Relaxed structures from a DFT study of Be on Si's site at the C core of the 90° Shockley partial in SiC (F-43m)

They can include metastable forms and reference structures, such as a clean host or a free molecule. Learned potentials proposed many of the starting structures, and made any amorphous part.

The defect in the dipole's cell (BeC288Si287, charge -2), relaxed in r2SCAN:
576
Lattice="15.0888 -15.1411 0.0158 16.9147 15.1411 -0.0209 0 0 12.3218" pbc="T T T"
Si 17.457 -12.284 0.011
C 12.055 -10.413 0.011
Si 13.836 -9.779 0.01
C 8.443 -7.878 0.018
C 13.825 -7.882 0.007
Si 15.611 -7.253 0.005
C 15.646 -5.364 0.005
C 20.929 -5.381 0.004
Si 22.707 -4.775 0.011
Si 6.6 -4.694 0.011
C 22.754 -2.9 0.023
C 27.846 -2.912 0.001
C 6.524 -2.802 0.006
C 17.54 -2.845 0.001
Si 2.871 -2.195 0.011
Si 14.037 -2.198 0.002
C 2.615 -0.308 0.033
C 14.293 -0.314 0.003
Si 0.806 0.321 0.004
Si 6.05 0.362 0.017
C 16.279 2.211 -0.002
C 27.271 2.161 0.01
Si 18.085 2.84 -0.005
Si 29.04 2.827 -0.005
Si 12.825 2.899 -0.001
C 18.155 4.734 0.001
C 23.548 4.689 0.032
C 12.868 4.763 0.004
Si 25.352 5.33 0.004
Si 14.63 5.379 0.001
Si 19.953 5.354 0.005
C 9.34 7.241 -0.006
C 14.636 7.255 0.004
C 19.967 7.255 0.003
Si 11.102 7.862 0.014
Si 16.398 7.889 -0.001
Si 21.756 7.887 0.007
C 11.078 9.713 0.039
C 16.363 9.775 -0.006
C 21.731 9.791 -0.003
Si 12.815 10.364 0
Si 18.124 10.409 -0.008
C 18.03 12.299 -0.015
Si 24.534 -2.336 0.126
Si 10.915 0.501 0.138
Si 23.55 2.756 0.067
C 25.055 -0.501 0.608
Si 8.814 0.506 1.165
C 26.589 -0.491 1.32
C 9.41 -2.731 1.448
C 13.053 -12.934 1.548
C 14.739 -10.406 1.549
C 20.032 -10.367 1.53
Si 16.506 -9.771 1.547
C 11.131 -7.885 1.547
C 16.493 -7.884 1.545
C 21.777 -7.882 1.536
Si 12.931 -7.254 1.548
Si 23.549 -7.287 1.546
Si 18.265 -7.248 1.543
C 12.967 -5.352 1.547
C 18.294 -5.369 1.543
C 7.55 -5.295 1.548
Si 9.367 -4.66 1.508
Si 14.775 -4.729 1.545
Si 20.074 -4.75 1.542
C 20.151 -2.868 1.54
C 14.88 -2.837 1.548
Si 21.934 -2.273 1.544
Si 26.958 -2.333 1.546
Si 11.34 -2.151 1.526
Si 16.703 -2.205 1.538
C 22.167 -0.378 1.489
C 16.934 -0.318 1.528
Si 18.764 0.308 1.498
Si 30.167 0.309 1.51
C 3.261 2.229 1.533
C 13.648 2.218 1.54
C 18.961 2.2 1.53
C 8.449 2.318 1.465
Si 15.428 2.85 1.54
Si 20.801 2.803 1.535
Si 4.982 2.906 1.516
Si 10.201 2.949 1.524
C 15.496 4.736 1.541
C 20.847 4.712 1.546
C 26.244 4.668 1.54
C 10.22 4.794 1.537
Si 6.699 5.406 1.506
Si 11.99 5.383 1.542
Si 17.276 5.368 1.541
C 17.291 7.259 1.54
Si 13.745 7.877 1.544
Si 19.071 7.891 1.541
C 13.713 9.75 1.545
C 19.041 9.788 1.536
Si 15.457 10.397 1.534
Si 20.819 10.431 1.535
C 15.372 12.282 1.522
Si 17.105 12.93 1.523
C 16.887 14.822 1.519
Si 14.812 -12.297 1.551
Si 11.13 -9.806 1.552
Si 7.545 -7.231 1.56
C 23.542 -5.444 1.556
Si 25.293 -4.83 1.614
C 3.825 -2.812 1.555
Si 5.609 -2.143 1.568
C 5.336 -0.256 1.613
C 11.756 -0.299 1.589
Si 3.478 0.344 1.564
Si 13.502 0.328 1.558
Si 26.266 2.722 1.552
Si 22.655 5.328 1.57
C 11.989 7.241 1.553
C 22.667 7.256 1.551
C 25.257 -2.99 1.709
C 24.385 2.11 1.661
Si 23.921 0.224 1.868
C 9.092 -0.276 2.893
Si 8.601 -2.103 3.021
C 29.278 -0.336 3.012
Si 21.346 0.264 3.021
Si 27.393 0.258 2.963
Si 7.579 2.95 3.014
C 7.58 4.801 3.041
C 15.715 -12.926 3.09
Si 17.463 -12.286 3.093
C 12.05 -10.422 3.089
C 17.396 -10.402 3.087
Si 13.833 -9.783 3.088
Si 19.151 -9.758 3.08
C 8.442 -7.882 3.097
C 13.824 -7.887 3.086
C 19.133 -7.888 3.082
Si 15.61 -7.256 3.085
Si 20.899 -7.27 3.079
Si 10.236 -7.232 3.085
C 15.647 -5.366 3.084
C 20.905 -5.416 3.084
C 10.257 -5.301 3.071
Si 22.675 -4.841 3.089
Si 12.082 -4.704 3.087
Si 17.437 -4.734 3.082
Si 6.651 -4.637 3.094
C 22.674 -3.017 3.088
C 27.847 -2.903 3.099
C 12.165 -2.805 3.096
C 17.536 -2.848 3.08
C 6.646 -2.668 3.092
Si 2.865 -2.198 3.089
Si 14.027 -2.191 3.09
Si 19.334 -2.225 3.077
C 2.623 -0.306 3.087
C 14.295 -0.308 3.112
C 19.546 -0.335 3.058
Si 0.819 0.322 3.071
Si 10.865 0.347 3.091
Si 16.107 0.323 3.086
C 11.015 2.236 3.059
C 16.286 2.212 3.078
C 21.659 2.158 3.1
C 27.243 2.163 3.067
C 5.822 2.351 3.068
Si 18.091 2.839 3.074
Si 29.028 2.815 3.062
Si 12.791 2.854 3.075
C 12.848 4.732 3.081
C 18.16 4.736 3.079
C 23.546 4.683 3.131
Si 25.352 5.325 3.088
Si 9.344 5.403 3.072
Si 14.619 5.364 3.081
Si 19.959 5.357 3.084
C 14.63 7.243 3.083
C 9.339 7.252 3.08
C 19.977 7.266 3.081
Si 11.108 7.851 3.098
Si 16.394 7.883 3.08
Si 21.771 7.905 3.087
C 11.09 9.698 3.123
C 16.36 9.77 3.075
C 21.762 9.831 3.076
Si 12.823 10.36 3.091
Si 18.121 10.407 3.073
C 18.027 12.296 3.064
Si 14.459 12.915 3.054
Si 6.013 0.502 3.215
Si 23.536 2.75 3.191
Si 24.361 -2.351 3.261
C 23.844 -0.512 3.732
Si 8.106 0.511 4.25
C 22.304 -0.502 4.409
C 8.438 2.32 4.549
C 13.038 -12.938 4.623
Si 14.805 -12.302 4.628
C 14.735 -10.41 4.629
C 20.03 -10.364 4.63
Si 11.147 -9.784 4.631
Si 16.504 -9.774 4.627
C 11.14 -7.873 4.624
C 16.489 -7.888 4.626
C 21.779 -7.881 4.62
Si 18.262 -7.253 4.623
Si 23.55 -7.278 4.637
Si 7.543 -7.233 4.638
Si 12.936 -7.249 4.625
C 12.972 -5.352 4.622
C 18.288 -5.376 4.623
C 23.544 -5.43 4.642
C 7.549 -5.299 4.633
Si 20.067 -4.764 4.624
Si 9.364 -4.663 4.623
Si 14.778 -4.73 4.624
C 20.137 -2.893 4.62
C 3.807 -2.831 4.624
C 14.886 -2.841 4.623
C 9.402 -2.734 4.619
Si 21.917 -2.332 4.619
Si 26.953 -2.279 4.635
Si 16.703 -2.205 4.621
Si 5.573 -2.144 4.629
C 26.731 -0.383 4.55
C 16.938 -0.319 4.621
Si 3.417 0.335 4.647
Si 13.438 0.34 4.647
Si 18.748 0.312 4.606
Si 30.147 0.306 4.572
C 3.254 2.229 4.622
C 13.636 2.22 4.62
C 18.95 2.205 4.618
Si 15.425 2.847 4.617
Si 20.782 2.814 4.627
Si 26.336 2.798 4.641
Si 4.978 2.911 4.62
Si 10.195 2.903 4.597
C 15.493 4.734 4.621
C 20.84 4.72 4.629
C 26.279 4.71 4.624
C 10.216 4.765 4.607
Si 6.7 5.404 4.593
Si 11.985 5.37 4.623
Si 17.275 5.365 4.62
C 11.989 7.229 4.632
C 17.289 7.256 4.62
C 22.664 7.26 4.632
Si 13.745 7.869 4.624
Si 19.069 7.886 4.621
C 13.717 9.74 4.624
C 19.036 9.781 4.614
Si 15.458 10.397 4.614
Si 20.813 10.422 4.614
C 15.372 12.286 4.6
Si 17.107 12.931 4.601
C 16.889 14.825 4.584
Si 25.303 -4.823 4.682
C 25.274 -2.974 4.731
Si 11.296 -2.153 4.651
C 5.162 -0.282 4.682
C 11.574 -0.27 4.694
C 24.557 2.139 4.745
Si 22.65 5.336 4.653
Si 24.981 0.243 4.974
C 7.824 -0.284 5.961
Si 8.319 -2.137 6.093
C 19.633 -0.339 6.104
C 29.361 -0.339 6.127
Si 21.524 0.25 6.063
Si 27.558 0.254 6.088
C 21.693 2.156 6.142
C 5.874 2.256 6.144
Si 7.588 2.936 6.101
C 7.579 4.788 6.127
Si 9.345 5.39 6.147
C 18.03 12.299 6.146
Si 14.463 12.905 6.143
C 15.708 -12.926 6.171
Si 17.456 -12.285 6.173
C 12.054 -10.415 6.172
C 17.395 -10.398 6.168
Si 13.835 -9.78 6.171
Si 19.149 -9.741 6.163
C 8.443 -7.88 6.178
C 13.824 -7.883 6.168
C 19.138 -7.87 6.163
Si 15.61 -7.254 6.167
Si 10.241 -7.241 6.165
Si 20.91 -7.25 6.163
C 15.646 -5.364 6.166
C 20.929 -5.383 6.166
C 10.272 -5.327 6.151
Si 22.708 -4.78 6.19
Si 6.6 -4.694 6.173
Si 12.091 -4.715 6.162
Si 17.438 -4.733 6.165
C 22.753 -2.903 6.184
C 27.851 -2.915 6.165
C 6.524 -2.803 6.167
C 12.195 -2.823 6.161
C 17.538 -2.845 6.16
Si 2.871 -2.195 6.172
Si 14.037 -2.198 6.163
Si 19.348 -2.224 6.158
C 2.615 -0.308 6.193
C 14.293 -0.314 6.164
Si 0.806 0.321 6.166
Si 16.096 0.322 6.153
Si 6.049 0.362 6.178
C 16.278 2.211 6.159
C 27.268 2.157 6.169
C 11.071 2.345 6.153
Si 23.554 2.742 6.241
Si 18.084 2.84 6.157
Si 29.038 2.825 6.156
Si 12.825 2.899 6.16
C 18.154 4.734 6.162
C 23.55 4.681 6.192
C 12.867 4.762 6.165
Si 25.351 5.327 6.169
Si 14.629 5.379 6.163
Si 19.953 5.353 6.168
C 9.34 7.238 6.156
C 14.636 7.255 6.165
C 19.967 7.254 6.164
Si 11.105 7.853 6.175
Si 16.398 7.889 6.16
Si 21.756 7.887 6.169
C 11.085 9.699 6.196
C 16.362 9.775 6.156
C 21.731 9.791 6.158
Si 12.818 10.359 6.163
Si 18.124 10.409 6.154
Si 10.914 0.501 6.299
Si 24.536 -2.349 6.363
C 25.05 -0.502 6.782
Si 8.814 0.506 7.326
C 26.587 -0.496 7.481
C 9.41 -2.731 7.609
C 8.449 2.318 7.626
C 13.052 -12.935 7.709
Si 14.81 -12.297 7.712
C 14.738 -10.406 7.71
C 20.031 -10.368 7.691
Si 11.129 -9.806 7.714
Si 16.506 -9.771 7.709
C 11.131 -7.885 7.708
C 16.492 -7.885 7.706
C 21.776 -7.885 7.697
Si 12.93 -7.254 7.709
Si 23.548 -7.283 7.711
Si 7.545 -7.232 7.721
Si 18.265 -7.248 7.705
C 23.543 -5.45 7.717
C 12.967 -5.352 7.708
C 18.294 -5.371 7.704
C 7.55 -5.295 7.709
Si 9.367 -4.66 7.669
Si 14.775 -4.729 7.707
Si 20.077 -4.748 7.711
C 20.151 -2.87 7.696
C 3.824 -2.812 7.716
C 14.88 -2.837 7.709
Si 26.923 -2.35 7.722
Si 21.958 -2.289 7.748
Si 11.34 -2.151 7.688
Si 16.704 -2.206 7.701
Si 5.608 -2.144 7.729
C 22.163 -0.391 7.658
C 11.756 -0.299 7.75
C 16.935 -0.318 7.687
Si 3.478 0.344 7.725
Si 13.502 0.328 7.72
Si 18.768 0.306 7.662
Si 30.166 0.309 7.674
C 3.26 2.229 7.694
C 13.648 2.219 7.701
C 18.962 2.199 7.69
Si 26.258 2.718 7.718
Si 15.428 2.85 7.702
Si 20.803 2.799 7.699
Si 4.982 2.905 7.677
Si 10.2 2.949 7.685
C 15.496 4.736 7.703
C 20.848 4.71 7.705
C 26.246 4.669 7.702
C 10.22 4.794 7.698
Si 22.658 5.324 7.732
Si 6.698 5.406 7.668
Si 11.989 5.384 7.705
Si 17.276 5.368 7.702
C 11.988 7.241 7.716
C 17.29 7.259 7.702
C 22.668 7.254 7.711
Si 13.743 7.878 7.707
Si 19.07 7.891 7.702
C 13.711 9.75 7.707
C 19.04 9.788 7.697
Si 15.455 10.397 7.697
Si 20.819 10.431 7.696
C 15.37 12.281 7.685
Si 17.103 12.93 7.685
C 16.886 14.822 7.68
Si 25.292 -4.815 7.78
C 5.336 -0.257 7.774
C 24.396 2.099 7.821
C 25.271 -3.025 7.855
Si 23.917 0.162 8.103
C 9.092 -0.276 9.054
Si 27.385 0.255 9.124
C 17.395 -10.403 9.248
Si 13.833 -9.783 9.249
Si 19.151 -9.758 9.242
C 13.824 -7.887 9.247
C 19.133 -7.89 9.243
Si 15.61 -7.256 9.246
Si 20.901 -7.265 9.24
Si 10.237 -7.231 9.245
C 15.647 -5.367 9.245
C 20.909 -5.42 9.244
C 10.257 -5.3 9.232
Si 12.082 -4.704 9.248
Si 17.438 -4.734 9.244
C 22.695 -3.008 9.241
C 17.538 -2.849 9.241
Si 2.863 -2.198 9.25
Si 19.344 -2.228 9.24
Si 8.601 -2.103 9.182
C 2.623 -0.307 9.249
C 19.542 -0.337 9.217
C 29.276 -0.335 9.173
Si 0.818 0.322 9.232
Si 16.108 0.322 9.246
Si 21.348 0.262 9.189
C 11.015 2.236 9.22
C 16.286 2.211 9.239
C 27.243 2.165 9.228
C 5.822 2.351 9.229
Si 18.092 2.838 9.235
Si 29.025 2.815 9.223
Si 7.578 2.95 9.175
Si 12.791 2.856 9.236
C 12.847 4.733 9.243
C 18.16 4.735 9.24
C 7.58 4.8 9.202
Si 25.352 5.325 9.249
Si 9.343 5.405 9.234
Si 14.618 5.365 9.242
Si 19.959 5.356 9.244
C 14.628 7.244 9.245
C 9.338 7.251 9.242
C 19.977 7.265 9.241
Si 16.393 7.884 9.241
Si 21.772 7.904 9.247
C 16.359 9.77 9.237
C 21.762 9.831 9.237
Si 18.12 10.407 9.234
C 18.025 12.296 9.225
Si 14.449 12.915 9.216
C 15.715 -12.926 9.25
Si 17.463 -12.286 9.254
C 12.052 -10.421 9.25
C 8.443 -7.881 9.258
Si 22.685 -4.797 9.25
Si 6.652 -4.637 9.255
C 27.845 -2.903 9.262
C 12.165 -2.805 9.257
C 6.646 -2.668 9.253
Si 14.028 -2.191 9.251
C 14.296 -0.308 9.272
Si 10.865 0.348 9.252
C 21.662 2.161 9.259
Si 23.544 2.735 9.349
C 23.548 4.68 9.292
Si 11.104 7.859 9.262
C 11.087 9.697 9.288
Si 12.812 10.366 9.253
Be 24.348 -2.387 9.424
Si 6.013 0.502 9.376
C 23.79 -0.466 9.928
Si 8.106 0.511 10.411
C 22.287 -0.481 10.587
Si 21.961 -2.329 10.735
C 26.726 -0.375 10.709
Si 30.145 0.306 10.731
C 8.438 2.32 10.71
C 16.888 14.825 10.746
C 13.038 -12.938 10.784
Si 14.805 -12.302 10.789
C 14.735 -10.409 10.79
C 20.03 -10.364 10.791
Si 11.149 -9.781 10.791
Si 16.504 -9.774 10.788
C 11.142 -7.87 10.785
C 16.49 -7.888 10.787
C 21.779 -7.881 10.781
Si 18.263 -7.251 10.782
Si 23.549 -7.268 10.795
Si 7.544 -7.232 10.798
Si 12.937 -7.248 10.786
C 12.973 -5.351 10.783
C 18.291 -5.376 10.784
C 23.543 -5.429 10.803
C 7.55 -5.299 10.794
Si 20.073 -4.757 10.777
Si 25.288 -4.774 10.83
Si 9.365 -4.662 10.784
Si 14.779 -4.729 10.784
C 20.149 -2.889 10.783
C 3.807 -2.831 10.784
C 14.887 -2.841 10.785
C 9.402 -2.733 10.78
Si 26.905 -2.282 10.776
Si 11.297 -2.153 10.812
Si 16.706 -2.206 10.781
Si 5.573 -2.144 10.789
C 5.162 -0.282 10.843
C 16.937 -0.319 10.782
Si 3.417 0.335 10.808
Si 13.439 0.34 10.808
Si 18.748 0.31 10.763
C 3.254 2.229 10.783
C 13.637 2.221 10.781
C 18.951 2.204 10.779
Si 15.425 2.846 10.778
Si 20.784 2.815 10.783
Si 26.337 2.804 10.804
Si 4.978 2.911 10.781
Si 10.195 2.904 10.758
C 15.494 4.734 10.781
C 20.841 4.722 10.79
C 26.284 4.717 10.784
C 10.216 4.766 10.769
Si 22.651 5.337 10.81
Si 6.7 5.405 10.753
Si 11.983 5.374 10.785
Si 17.276 5.364 10.78
C 11.987 7.233 10.797
C 17.29 7.256 10.78
C 22.665 7.261 10.792
Si 13.743 7.872 10.786
Si 19.069 7.886 10.781
C 13.714 9.742 10.786
C 19.036 9.781 10.774
Si 15.454 10.398 10.775
Si 20.813 10.422 10.775
C 15.369 12.287 10.761
Si 17.104 12.931 10.762
C 25.262 -2.965 10.893
C 11.575 -0.269 10.855
C 24.568 2.16 10.917
Si 24.965 0.242 11.108
C 7.825 -0.284 12.121
Si 21.51 0.254 12.2
Si 27.554 0.258 12.237
C 15.709 -12.926 12.332
C 17.395 -10.397 12.329
Si 19.149 -9.74 12.323
C 19.138 -7.869 12.324
Si 10.241 -7.24 12.326
Si 20.911 -7.248 12.319
C 10.272 -5.326 12.312
Si 12.092 -4.715 12.323
Si 17.439 -4.732 12.322
C 12.195 -2.823 12.322
Si 19.351 -2.223 12.306
Si 8.319 -2.137 12.254
C 19.627 -0.337 12.269
C 29.359 -0.338 12.287
Si 16.096 0.321 12.313
C 21.692 2.163 12.304
C 5.874 2.256 12.305
C 11.072 2.345 12.314
Si 7.588 2.937 12.262
C 7.579 4.789 12.288
Si 9.345 5.393 12.307
Si 14.459 12.906 12.301
